We ran r²SCAN+rVV10 on the reaction Si-O + HF → Si-F + H-O of one molecule with one Si-O bond in Si4O5N2 (amorphous) (for one representative 1.61 Å Si–O bond, attacked Si coordinated by 2 O and 2 N, leaving O by 2 Si, Si–O–Si angle 167°) (remark: barely checked against measurements; a learned potential made the glass; other bonds change too; probably about 0.2 eV too low, to judge by coupled cluster on molecules; a higher saddle may lie on the way) and found that its saddle-point energy (isolated molecule + pristine glass taken as zero) is 1.02 eV and its ETS − E(lowest state of the molecule beside the bond) is 1.47 eV. We ran r²SCAN+rVV10 on one He atom in amorphous silicon oxycarbide with 9% C and no H (modelled as Si42C10O64) (at one cell's lowest site, centred 2.97 Å from the nearest atom of the undisturbed glass, closest contacts He to O 2.98 Å and He to O 3.07 Å, at rest) (remark: the glass is a bond-switching model) and found that its harmonic wavenumber ν̃ of the highest-frequency guest mode in a rigid glass matrix is 120 1/cm and its 2nd highest harmonic normal-mode frequency of the gas species with the glass network fixed is 90 1/cm. We ran HSE06 + Boltzmann transport with a constant mean free path on Zr5AlSb3 in #193 (r2SCAN-optimized geometry) (remark: the same calculation in r2SCAN missed its lab check) and found that its ordinary RH (B ∥ a, B → 0, 295 K) is 6.22 ×10⁻¹⁰ m³/C, its 295 K low-field ordinary Hall coefficient (B along c, electrons negative, holes positive) is -10.8 ×10⁻¹⁰ m³/C and its orientation-averaged normal Hall coefficient at 295 K (low field, negative for n-type conduction) is 0.549 ×10⁻¹⁰ m³/C. We ran HSE06 on r²SCAN geometries on a Zn atom (bonded to 4 O; 2.56 Å from the defect) at interstitial H (charge +1; as a hydroxyl; nearest metals Zn at 2.6 Å, In at 2.7 Å, In at 2.7 Å, In at 2.9 Å and Zn at 2.9 Å) in a-InGaZnO (In:Ga:Zn = 5:1:6) (remark: such values missed their lab check; a learned potential made the glass; the sign means little, as η is near 1) and found that its ⁶⁷Zn C_Q is -23.5 MHz. When an ordered monolayer of the alkyne C14H26 (R-C≡CH → RCC* + ½ H2, R = dodecyl) on W(110) (clean surface) (grafting density 4.72 molecules/nm², 1 per simulation cell) is calculated with optB88-vdW on rev-vdW-DF2 geometries (remark: not checked against measurements; noisy by about 0.05 eV), the bare-substrate work function is 5.07 eV. We ran transition-state theory on r²SCAN+rVV10 (no better than guessing on published processes) on the initial uptake of tricarbonyl(trimethylenemethane)ruthenium after the inhibitor 3-hexyne (100 Pa; a layer with a one-molecule gap in each cell wherever it stays) on bare Mo(110) vs. a-SiO2 (4.1 OH/nm²) (partial pressure of the precursor: 10 Pa) (remark: this method missed its lab check on sticking probabilities; first steps on ideal surfaces, not a film's selectivity; one patch of a glass that a learned potential made; the reference surface relaxed to a lower form; the slab has a lower form; this approach missed its lab check on selectivity; uptake on Mo(110) is rough) and found that its decadic logarithm of the uptake rate ratio r(Mo(110))/r(SiO2) at 150 °C is 7.6. When Si substituting for Mo at the coincidence interface of tetragonal MoSi2(110) with two sheets of graphene (one antisite atom per 0.71 nm², matched at 4:13 surface cells, rotated by 13.9°, graphene strained by 2.1% and 1.8%) is calculated with r²SCAN+rVV10 (remark: not checked against measurements; an idealized interface, with no sites tried inside the graphene), the free-surface segregation energy in MoSi2, antisite on the MoSi2 fracture surface, referenced to a bulk substitutional site (negative if bound) is -4.72 eV. We ran PBEsol on Pca2₁ HfO2 with 6.25% Si on the cation sites ((001)-oriented film at -3% epitaxial strain, biaxial, one Hf30Si2O64 special quasirandom structure, uniform switching through the t-phase) (remark: not checked against measurements; the tetragonal structure is distorted) and found that its ferroelectric switching energy barrier is 94.5 meV per formula unit, its ΔE between final and initial polarization states, E_final − E_initial, with dopants kept on their original sites is 12.4 meV per formula unit and its Psp (half the switching charge along c) is 57.4 μC cm⁻². When Sb-doped Si (Fd-3m, 7.7×10²⁰ cm⁻³, 1.56 at.% substitutional Sb) (without spin-orbit coupling, periodic arrangement of neutral dopant atoms, undoped bulk r2SCAN cell dimensions) is calculated with HSE06 on r²SCAN geometries (remark: this method missed its lab check), the theoretical band gap change of the undoped host at the same electron concentration in a jellium background is -0.024 eV, the optical effective mass for the same electron doping modelled by a uniform neutralising background instead of dopants is 0.351 m_0 and the unscreened plasma energy Ep of the undoped host with an equal conduction-electron density on a uniform positive background is 1.75 eV. We ran LDA on r²SCAN+rVV10 geometries on Er substituting for Hf at the 180° domain wall on (010) in ferroelectric orthorhombic (Pca2_1) Hf0.5Zr0.5O2 (cations ordered in alternating (001) layers, Pbca-type wall reversing the tetragonal pattern but keeping polar-layer registry, q = -1 defect on the (0, 0, 0) site of the paraelectric parent cell, one per 53 Å² of wall) (remark: not checked against measurements; uncorrected for its images' field, which can attract the wall) and found that its defect–domain-wall binding energy (positive = attractive) is 0.035 eV and its magnitude of ΔE between the domains on either side of the wall is 0.001 eV. When the reaction Ga(C2H5)3(g) → Ga(C2H5)2* + C2H5* (dissociative adsorption; the two halves go to facing atoms of two dimer rows) at whichever two nearby dimer atoms give the lowest path (bare Si and bare Si) on bare Si(001)-2×1 surface (surface supercell of 2.36 nm²) is calculated with r²SCAN+rVV10 (remark: a state with two lone dangling bonds may have a lower, spin-polarized form), the ZPE(product) − ZPE(separated reactants) is 0.03 eV. We ran r2SCAN on Ni_{C} in 4H-silicon carbide (Wyckoff 2a site, 4-fold coordinated by Si, mean neighbour distance 1.89 Å) and found that its nearest-neighbour Ni–Si distance, charge state +2 is 2.11 angstrom and its Ni displacement from the ideal lattice site, charge state +2 is 1.31 angstrom.